Formula; Symmetry; System; Theory; Remark; Result
Zr–O bond cleavage in the zirconium silicate cluster model Zr(OH)3–OSi(OH)3 by aqueous H2O2 with the reagent's O–O bond left intact; -; 3 further explicit waters, etchant at 1 mol/L, a path on which the metal first binds the new group; LC-ωPBE-D3(BJ)/SMD//B3LYP-D4; "this method missed its lab check; the metal has fewer neighbors than in many solids, so may react far more easily than its film; the metal may hold too few waters; ωB97M-V's barriers on metals are below measured ones; forms with a further bridge, which can be much lower, were left out"; "largest free energy barrier at 25 °C measured from the reactants or any preceding minimum 42.6 kJ mol⁻¹; log10 of the Eyring rate constant per bond (s⁻¹) at 25 °C and 1 M etchant 5.3"
porous low-k organosilicate glass (SiCOH) with two methyl groups per three Si atoms (simulated as Si27C18O45H54); -; reaction Si-CH3 + HCl → Si-Cl + CH4 of one molecule with one Si-CH3 bond, at one 1.83 Å bond picked as typical, with the attacked Si bonded to 3 O and 1 C, and the leaving C to 3 H and 1 Si at angles of 110°, 111° and 111° to the bond, before the molecule comes; r2SCAN+rVV10; the glass is a bond-switching model; "q_Bader(attacked Si) 3.16 e; QTAIM charge of the leaving C atom -0.76 e"
monoclinic HfO2; P21/c; Cr on Hf's site, net spin 1 μB at charge +1 and 2 μB at charge 0; r2SCAN + one-dimensional multiphonon theory with HSE06 coupling; "the host also self-traps holes; from an extrapolated curve; such values missed their lab check badly, and real capture can be far faster"; direct multiphonon hole capture cross-section at 300 K, charge state 0 3.1e-16 cm²
H-terminated Si(110) except at the reaction site; -; "reaction SiH2Cl* → SiH* + HCl(g) (elimination from an adsorbed fragment; the group's Cl leaves with one of its own H atoms) at two bonded surface atoms (Si-SiH2Cl and Si-H), 1.25 nm² cell"; transition-state theory on ωB97M-V//r2SCAN+rVV10; "not checked against measurements; the products lie above the transition state"; "log10 k (k in s⁻¹) at 400 °C -9.1; log10 k (k in s⁻¹) at 600 °C -3.9; log10 k (k in s⁻¹) at 800 °C -0.7; log10 k (k in s⁻¹) at 1000 °C 1.6"
reaction Ru(acac)3(g) + [Al(N(CH3)2)3]2(g) → Ru(s) + 2 Al(N(CH3)2)2(acac)(g) + Hacac(g) + 2 CH3NCH2(g) + 1/2 H2(g); -; Hacac: acetylacetone (enol), acac: acetylacetonate; ωB97M(2) with measured sublimation enthalpies; the same calculation in ωB97M-V missed its lab check; ΔH_298K for the reaction 0.06 eV
sapphire (alumina); -; interstitial Rh atom, charge +3, atom: O with 3 Al at 1.86 to 2.08 Å and 1 Rh at 1.95 Å, 1.9 Å from the defect; PBEsol ΔSCF on r2SCAN geometries; such values missed their lab check; ΔBE(O 1s) vs. defect-free bulk 1.36 eV
indium zinc oxide (amorphous, 1 In per 1 Zn); -; Zn atom (bonded to 4 O at 1.95 to 2.01 Å), defect-free, quenched sample 2; LAK on r2SCAN geometries; "such values missed their lab check; a learned potential made the glass"; C_Q (e²qQ/h) of ⁶⁷Zn 34.2 MHz
InSb; F-43m; Bi on Sb's site at the intrinsic stacking fault on (111), charge 0; r2SCAN (VASP); not checked against measurements; "segregation energy at the site closest to the fault plane (negative = bound) -0.003 eV; segregation energy at the lowest-energy site near the fault (negative = bound) -0.006 eV"
amorphous InGaZnO4 with a low mass density of 5.24 g cm⁻³; -; "O atom (bonded to 2 In and 2 Ga; 3.58 Å from the defect) at interstitial H (charge -1; as a hydroxyl; nearest metals Ga at 2.4 Å, Zn at 2.8 Å, In at 2.9 Å, Ga at 3.0 Å and Ga at 3.2 Å)"; HSE06 on r2SCAN geometries; "such values missed their lab check; a learned potential made the glass; it may ionize in a larger cell; metals trap two of the electrons, and in HSE06 such forms are almost never as stable as charge +1; includes a lasting rearrangement of the glass"; ¹⁷O C_Q -1.94 MHz
interstitial oxygen near the interface between amorphous Al2O3 and the underlying amorphous InGa3Zn2O8; -; 0.9 Å into the amorphous InGa3Zn2O8 from interface 2, bonded to 1 Al + 1 Ga + 1 O at charge +2, bonded to 1 Ga + 1 In + 1 Zn at charge -2; HSE06; "one site in one model; includes a wider rearrangement of the stack; the defect moves or rebonds away from this site; not converged with the cell's size; its depth differs with its charge; this method missed its lab check; includes rebonding"; total mass-weighted displacement, 0/-2 27.2 amu^½ Å
gas-phase reaction MoCl2(OH)3 → MoCl2(OH)2 + OH; -; -; PBE0-D3(BJ); not checked against measurements; "bond-breaking enthalpy at 298 K 285.8 kJ mol⁻¹; ΔS_rxn at 298 K and 1 bar 165 J/(mol K)"
isolated neutral Au–Hg atom pair; -; lowest electronic state found, classical scattering by the repulsive part of the potential, by centre-of-mass energy; scalar-relativistic CCSD(T); "not checked against measurements; less sure, as one determinant describes the pair poorly"; transport cross-section σtr at E = 300 eV 4.08 Å²
gaseous Ru(Me-amd)2(CO)2⁺; -; doublet, cation of: dicarbonylbis(N,N'-dimethylacetamidinato)ruthenium; ωB97X-D3(BJ); -; zero-point vibrational energy (ZPVE) 7.677 eV
gas-phase dissociative electron attachment e⁻ + ZnMe(vinyl) → ZnMe⁻ + C2H3; -; -; r2SCAN-D4//ωB97X-D3(BJ); not checked against measurements; reaction threshold energy from thermochemistry at 0 K 2.52 eV
NH2-covered Rh(211); -; 1.07 nm² cell; rev-vdW-DF2; "the surface itself rearranges; at best metastable in rev-vdW-DF2"; "work function at a coverage of 17.8 per nm² 3.57 eV; mean Bader charge per adsorbate at 17.8 per nm² -0.30 e"
the gas-phase dissociative electron attachment e⁻ + nOctSH → CH2CH2CH2CH2CH2CH2SH⁻ (rearranged) + C2H5; -; parent molecule: 1-octanethiol; r2SCAN-D4//ωB97X-D3(BJ); not checked against measurements; reaction threshold energy from thermochemistry at 0 K 0.95 eV